Calculated properties

1. Sb2OSe2 (space group C2/m), holes: r²SCAN+SOC (remark: The undoped crystal's own electrons and holes change the coefficient by 10 μV/K or more up to 10¹⁹ per cm³ at 900 K, and the second set's often at heavier doping and lower temperature too. Those values, of which some even have their sign reversed, hang on the gap, and on giving electrons and holes the same relaxation time. r2SCAN usually makes a gap too narrow. HSE06 gives these bands a gap of 1.35 eV) 300 K Seebeck coefficient when doped to 1e+18 carriers per cubic centimeter 680 uV/K, 300 K Seebeck coefficient when doped to 1e+19 carriers per cubic centimeter 482 uV/K, 300 K Seebeck coefficient when doped to 1e+20 carriers per cubic centimeter 287 uV/K, 300 K Seebeck coefficient when doped to 1e+21 carriers per cubic centimeter 111 uV/K
2. Ba5SrS6 (space group C2/m, #12), holes: HSE06+SOC 300 K Seebeck coefficient when doped to 1e+18 carriers per cubic centimeter 585 uV/K, 300 K Seebeck coefficient when doped to 1e+19 carriers per cubic centimeter 388 uV/K, 300 K Seebeck coefficient when doped to 1e+20 carriers per cubic centimeter 210 uV/K, 300 K Seebeck coefficient when doped to 1e+21 carriers per cubic centimeter 104 uV/K
3. PbC4NH5S2 (space group P-1, #2), negative charge carriers (e⁻): HSE06+SOC 300 K Seebeck coefficient when doped to 1e+18 carriers per cubic centimeter -652 uV/K, 300 K Seebeck coefficient when doped to 1e+19 carriers per cubic centimeter -454 uV/K, 300 K Seebeck coefficient when doped to 1e+20 carriers per cubic centimeter -260 uV/K, 300 K Seebeck coefficient when doped to 1e+21 carriers per cubic centimeter -93 uV/K
4. TmCuPb (space group P6_3mc, #186), negative charge carriers (e⁻): HSE06 300 K Seebeck coefficient when doped to 1e+18 carriers per cubic centimeter -10 uV/K, 300 K Seebeck coefficient when doped to 1e+19 carriers per cubic centimeter -10 uV/K, 300 K Seebeck coefficient when doped to 1e+20 carriers per cubic centimeter -10 uV/K, 300 K Seebeck coefficient when doped to 1e+21 carriers per cubic centimeter -10 uV/K
5. Ga2Te5 (space group Cmc21), holes: r²SCAN+SOC (remark: The undoped crystal's own electrons and holes change the coefficient by 10 μV/K or more up to 10¹⁹ per cm³ at 900 K, and the second set's often at heavier doping and lower temperature too. Those values hang on the gap, and on giving electrons and holes the same relaxation time. r2SCAN usually makes a gap too narrow. HSE06 gives these bands a gap of 1.12 eV) 300 K Seebeck coefficient when doped to 1e+18 carriers per cubic centimeter 553 uV/K, 300 K Seebeck coefficient when doped to 1e+19 carriers per cubic centimeter 366 uV/K, 300 K Seebeck coefficient when doped to 1e+20 carriers per cubic centimeter 213 uV/K, 300 K Seebeck coefficient when doped to 1e+21 carriers per cubic centimeter 58 uV/K
6. KBrF4 (space group I4/mcm, #140), negative charge carriers (e⁻): HSE06+SOC 300 K Seebeck coefficient when doped to 1e+18 carriers per cubic centimeter -529 uV/K, 300 K Seebeck coefficient when doped to 1e+19 carriers per cubic centimeter -332 uV/K, 300 K Seebeck coefficient when doped to 1e+20 carriers per cubic centimeter -152 uV/K, 300 K Seebeck coefficient when doped to 1e+21 carriers per cubic centimeter -44 uV/K
7. Ta3O6N (space group Cm, #8), holes: r²SCAN+SOC 300 K Seebeck coefficient when doped to 1e+18 carriers per cubic centimeter 663 uV/K, 300 K Seebeck coefficient when doped to 1e+19 carriers per cubic centimeter 465 uV/K, 300 K Seebeck coefficient when doped to 1e+20 carriers per cubic centimeter 268 uV/K, 300 K Seebeck coefficient when doped to 1e+21 carriers per cubic centimeter 75 uV/K
8. ordered BaHf0.125Ti0.875O3 (space group I4mm, #107), holes: r²SCAN+SOC 300 K Seebeck coefficient when doped to 1e+18 carriers per cubic centimeter 642 uV/K, 300 K Seebeck coefficient when doped to 1e+19 carriers per cubic centimeter 444 uV/K, 300 K Seebeck coefficient when doped to 1e+20 carriers per cubic centimeter 250 uV/K, 300 K Seebeck coefficient when doped to 1e+21 carriers per cubic centimeter 80 uV/K